r²SCAN predicts that cobalt palladium silicide (CoPdSi2) (P2_1) has a formation enthalpy of -0.32 eV atom⁻¹.